Computed values

tetragonal ordered Sc₀.₇₅Al₀.₂₅N (I4/mmm), (100) slab, 6.6 Å thick by PBEsol => ionization energy 3.66 eV